Calculated properties

With HSE, we obtain for a C dangling bond (backed by three Si) near the interface of SiO2 on the polar faces of 4H-SiC (0.8 Å into the 4H-SiC from interface 2, the C face, (000-1), of 4H-SiC against SiO2, total charge +1, reaction: among the atoms of C-H + H in a bond of the channel, a step that breaks C-H and Si-H and forms C-H and C-Si) (remark: one path at one site in one model; a more direct path may be much lower; this method missed its lab check) a saddle-point energy vs. neutral dangling bond plus gaseous H₂ plus a hole at E_V of 4H-SiC of -1.15 eV.